Calculated properties

r²SCAN+rVV10 run on α-cristobalite SiO₂(101) with a single-silanol density of 4.9 nm⁻², reaction O-SiH2(NEt2)* + OH → O-SiH2(NEtCHMe)* + H2O (hydrogen abstraction by a radical; following O-H* + SiH2(NEt2)2 → O-SiH2(NEt2)* + HNEt2; the grafted Si is bonded to one O of the surface), A_cell = 1.63 nm² finished: E_HOMO (slab, vs. vacuum, before reaction) = -6.24 eV, position of the initial slab's lowest empty electronic state relative to E_vac = -1.05 eV, highest occupied orbital energy E_HOMO of the reacted slab (vacuum level at zero, any gaseous product desorbed) = -3.82 eV, lowest unoccupied eigenvalue of the final-state slab (E_vac = 0, any gas-phase product removed) = -1.44 eV
HISS run on F_O in amorphous In-Ga-Zn-O (In:Ga:Zn = 2:2:1), O site originally coordinated by four In atoms at 2.10, 2.11, 2.16 and 2.65 Å (remark: a learned potential made the glass; not checked against measurements; one site in one model; one of its charges may have a lower form; includes a lasting rearrangement of the glass) finished: (+/−) thermodynamic transition level below the conduction band edge = -0.16 eV